{"formula": "Ti2CoCu", "sg": "P4/mmm", "case": "in the unit cell of Ti2CoAu", "xc": "DFT (r2SCAN)", "remark": "doubtful", "density of states within about 0.2 eV of the Fermi level [states/eV per atom]": 0.799, "mean Fermi velocity [10⁵ m/s]": 2.851, "spin polarisation near the Fermi level [%]": 11.66, "largest spin moment on one atom [μB]": 1.568}
{"formula": "Ba3In2Ge4", "sg": "C2/m", "xc": "DFT (r2SCAN)", "density of states within about 0.2 eV of the Fermi level [states/eV per atom]": 0.092}
{"formula": "ZrIrAs", "sg": "P4/nmm", "xc": "HISS", "density of states within about 0.2 eV of the Fermi level [states/eV per atom]": 0.237}
{"formula": "NbIrGa5", "sg": "P4/mmm", "case": "at 10 GPa", "xc": "DFT (LDA)", "density of states within about 0.2 eV of the Fermi level [states/eV per atom]": 0.439}
{"formula": "Ti3TaCd2C2", "sg": "P3m1", "case": "on the lattice of Ti3TaIn2C2", "xc": "HISS+SOC", "density of states within about 0.2 eV of the Fermi level [states/eV per atom]": 0.378}
{"formula": "ZrW2MoC4", "sg": "C2/m", "xc": "rMS-RPBEl", "density of states within about 0.2 eV of the Fermi level [states/eV per atom]": 0.415}
{"formula": "NbZn2In", "sg": "P4/mmm", "xc": "optB88-vdW", "density of states within about 0.2 eV of the Fermi level [states/eV per atom]": 0.248, "mean Fermi velocity [10⁵ m/s]": 6.417}
{"formula": "Hf3Mo2C2N3", "sg": "R3m", "xc": "r2SCAN+SOC", "density of states within about 0.2 eV of the Fermi level [states/eV per atom]": 0.346}
{"formula": "W3CrB4", "sg": "Imm2", "xc": "DFT (PBEsol)", "density of states within about 0.2 eV of the Fermi level [states/eV per atom]": 0.437}
{"formula": "Sn3SSe2Te3", "sg": "P3m1", "case": "in the unit cell of Pt3SSe2Te3", "xc": "hybrid DFT (HSE06)", "remark": "doubtful", "density of states within about 0.2 eV of the Fermi level [states/eV per atom]": 0.228}
{"formula": "FeCuGa2", "sg": "P4/mmm", "case": "-1.2% uniaxial strain along [001]", "xc": "DFT (LDA)", "remark": "doubtful: it relaxed to a cell whose proportions differ from the given one's by over 8%", "density of states within about 0.2 eV of the Fermi level [states/eV per atom]": 0.630, "mean Fermi velocity [10⁵ m/s]": 3.880, "largest spin moment on one atom [μB]": 0.000, "energy relative to the unstrained cell [meV/atom]": 0.657, "uniaxial stress, positive in tension [GPa]": -1.498}
{"formula": "Pd3Sn", "sg": "Fm-3m", "case": "in the unit cell of Li3Sn", "xc": "DFT (PBEsol)", "density of states within about 0.2 eV of the Fermi level [states/eV per atom]": 0.468, "mean Fermi velocity [10⁵ m/s]": 7.594, "elastic constant C11 [GPa]": 97.06, "elastic constant C12 [GPa]": 114.0, "elastic constant C44 [GPa]": 52.50}